Calculated properties

According to r²SCAN on HSE06 geometries, N on O's site next to W on Hf's site in HfZrO4 [Pc] (polar orthorhombic phase, Hf and Zr in alternate (001) planes, charge -1, spin 1, on the O site with 2 Hf and 2 Zr at a mean 2.19 Å, about C1 symmetry, nucleus: Zr with 6 O at 2.07 to 2.27 Å and 1 N at 2.09 Å, 3.4 Å from the atom with the most spin) (remark: hardly checked against measurements for such a metal; the isotropic part lacks core polarization; in a test radical the isotropic part was over 25% off the all-electron value) has an axial ⁹¹Zr hyperfine coupling b (A∥ = a + 2b) of 0.43 MHz.

According to DD-PBE0 on HSE06 geometries, the nitrogen-niobium pair ($\mathrm{N_{O}}$–$\mathrm{Nb_{Zr}}$) in monoclinic O$_2$Zr [P2$_1$/c] (charge -1, spin 1/2, on the O site with 4 Zr at a mean 2.21 Å, about C1 symmetry, nucleus: Zr with 7 O at 2.05 to 2.28 Å, 3.43 Å from the atom with the most spin) (remark: hardly checked against measurements for such a metal; the isotropic part lacks core polarization) has an axial ⁹¹Zr hyperfine coupling b (A∥ = a + 2b) of 0.54 MHz.

According to PBEsol on HSE06 geometries, the gallium-zirconium pair ($\mathrm{Ga_{Si}}$–$\mathrm{Zr_{Si}}$) in alpha-quartz O$_2$Si (charge 0, spin 1/2, about C1 symmetry, nucleus: Zr with 4 O at 1.90 to 2.05 Å, part of the defect, 2.05 Å from the atom with the most spin) (remark: HSE06, which gave the structure, may spread the hole too far; the isotropic part lacks core polarization) has an axial ⁹¹Zr hyperfine coupling b (A∥ = a + 2b) of -6.07 MHz.

According to DD-PBE0 on HSE06 geometries, Zr on Al's site next to Zr on Al's site in wurtzite AlN [P63mc] (charge +1, spin 1/2, about Cs symmetry, nucleus: Zr with 4 N at 2.04 to 2.09 Å, part of the defect and with the most spin, mean of 2 alike) (remark: hardly checked against measurements for such a metal; the orbital term is left out, and may be large; the isotropic part lacks core polarization) has an axial ⁹¹Zr hyperfine coupling b (A∥ = a + 2b) of -25.6 MHz.

According to PBEsol on HSE06 geometries, N on O's site next to P on Si's site in ZrSiO4 [I41/amd] (charge -1, spin 1/2, about C1 symmetry, nucleus: Zr with 8 O at 2.20 to 2.32 Å, with the most spin) (remark: hardly checked against measurements for such a metal; this charge is never the stable one; the orbital term is left out, and may be large; the isotropic part lacks core polarization) has an axial ⁹¹Zr hyperfine coupling b (A∥ = a + 2b) of 17.9 MHz.

According to HSE06, Sc on Hf's site next to Zr on Hf's site in monoclinic HfO2 [P21/c] (charge +1, spin 1, about C1 symmetry, nucleus: Zr with 7 O at 2.04 to 2.28 Å, part of the defect, 4.53 Å from the atom with the most spin) (remark: the isotropic part lacks core polarization) has an axial ⁹¹Zr hyperfine coupling b (A∥ = a + 2b) of -0.08 MHz.